Be2PN3 in No. 36
functional: a learned potential, on a structure that the potential relaxed and DFT didn't
equilibrium volume V0 from ML force field relaxation only (no DFT relaxation): 7.72 Å³ per atom
MLIP formation energy (MLIP-relaxed structure, no DFT relaxation): -1.116 eV atom⁻¹
MLIP energy above competing phases (MLIP-relaxed structure, no DFT relaxation): 36 meV atom⁻¹

ScFe3N in P4/mmm
functional: r²SCAN
mass density: 6.15 g/cm^3
energy relative to competing phases: 236 meV atom⁻¹
cohesive energy Ec: 5.20 eV atom⁻¹
DOS at EF: 0.50 per eV per atom